Simulation summary

| Crystal | Symmetry | Method | Average volume per atom [Å³ per atom] |
|---|---|---|---|
| SrCo2AsN | Cmcm | DFT (r2SCAN) | 14.8 |